DFT results

crystal  space group  case  functional  remark  result
scandium rhodium cobalt germanide Sc₃RhCo₂Ge₃  Amm2  (0 1 0)-oriented surface, d_slab = 11.0 Å  PET-OMat-S (machine-learned potential)  -  surface formation energy 1.8 J/m²
Cu₂SiS₃  Cmc2₁  Zn_Cu, 1 out of 12  r²SCAN+D3(BJ)-ATM  -  net magnetic moment of the simulation cell (spin only) 1 μ_B; largest local spin magnetic moment μ_spin 0.200 μ_B
CsMg₄P₂As  P4/mmm  Si_As, 1 out of 4  B1WC  -  calculated largest eigenvalue gap in the neighborhood of the Fermi level 1.296 eV; calculated HOMO-LUMO energy gap ΔEHL 0.000 eV; net magnetic moment of the simulation cell (spin only) 1 μ_B; largest local spin magnetic moment μ_spin 0.145 μ_B
NaHgSe  C2/m  neutral Hg vacancy, 24-atom cell, from the pure elements  DFT (PBEsol)  doubtful: the cell, or its vacuum, may be too small for this result  energy of formation 0.9 eV
Pb4SnS3Se2  Imm2  -  SevenNet-l3i5 (machine-learned potential)  -  enthalpy of formation -0.5 eV/atom
InGa4P2Sb3  Cm  S substituting for Sb (next to 2 Ga and 2 In), 1 in 9  DFT (LDA)  -  DOS near EF (about ±0.4 eV) 0.160 states/eV per atom
hafnium tantalum niobium carbide Hf₂Ta₃Nb₃C₈  C2/m  Zr_Hf, 1 out of 4  DFT (PBEsol)  -  energy of substitution 0.1 eV
SrPSe₃  P2₁/c  Bi_Se (site 2 of 3), 1 out of 24  DFT (r2SCAN)  -  energy of substitution 2.4 eV
MoSSe  R3m  -  r²SCAN+D3(BJ)+SOC  -  mean atomic volume 19 Å3/atom
L13 Pt₃Cu  -  neutral Va_Pt (next to 4 Cu and 8 Pt), 32-atom supercell  hybrid DFT (HSE06)  -  DOS near EF (about ±0.4 eV) 0.618 states/eV per atom
NiIn3  P42/mnm  (100) surface, 16.9 Å film  GAM  -  work function φ 4.1 eV
SnSeO₅  C2/c  -  DFT (r2SCAN)  -  polycrystalline shear modulus in the Voigt-Reuss-Hill approximation 28.94 GPa; isotropic Young's modulus in the Voigt–Reuss–Hill (VRH) scheme 74.78 GPa; Poisson's ratio (Voigt–Reuss–Hill average) 0.292; polycrystalline P-wave velocity 4.637 km/s; aggregate shear-wave velocity VS 2.513 km/s; ΘD (elastic) 343.4 K
potassium lanthanum zirconium oxide KLaZr₂O₆  C2/m  -  DFT (r2SCAN)  -  mean atomic volume 19 Å3/atom
intermetallic MgYAl₄  Immm  (1 0 0)-oriented surface, d_slab = 6.7 Å  MS-B86bl  -  work function φ 4.0 eV
Pt3Au  Pmmm  (110) surface, 11.4 Å film  DFT (r2SCAN)  -  surface formation energy 1.5 J/m²
Cu₂Ga₂S₃Te  C2  Zn_Ga, 1 out of 8  r²SCAN+rVV10  doubtful: it includes the strain energy of another functional's geometry  energy of substitution 0.2 eV
intermetallic In₂Au₂Sn  P3̄m1  (101̄0)-oriented surface, d_slab = 11.9 Å  MACE-MPA-0 (machine-learned potential)  -  surface formation energy 0.6 J/m²
ZrNbAlC  P-3m1  (10-10) surface, 8.3 Å film  MVS  -  DOS near EF (about ±0.2 eV) 0.501 states/eV per atom
ScAl5As5Se  P1  -  SOGGA  -  DOS near EF (about ±0.4 eV) 0.209 states/eV per atom; mixing energy relative to Sc₆As₅Se and Al₆As₅Se in the C2/m structure 46.25 meV atom⁻¹
intermetallic MoPd₃  I4/mmm  (1 0 0)-oriented surface, d_slab = 5.7 Å  DFT (r2SCAN)  -  average distance from each atom to its closest neighbor 2.672 angstrom; geometric slab thickness excluding atomic radii 3.875 angstrom; smallest interatomic separation 2.638 angstrom
intermetallic NbPd₅Al  P4/mmm  Cu_Pd (11-fold site), 1 out of 20  hybrid DFT (HSE06)  -  energy of substitution 1.6 eV
La3MnAlS7  P63  Lu substituting for La, 1 in 6  hybrid DFT (HSE06)  not the ground state  a-axis lattice constant 10.10 angstrom; lattice parameter c 6.162 angstrom; avg. dopant–NN distance (11 neighbors) 3.133 angstrom; ΔV_atom/V_atom -1.937 %
Ga₃Al₂N₂As₃  R3m  -  DFT (PBEsol)  -  mean atomic volume 18 Å3/atom
Cs2AgIrCl6  Fm-3m  (110) surface, 10.7 Å film  hybrid DFT (HSE06)  -  calculated band gap 1.6 eV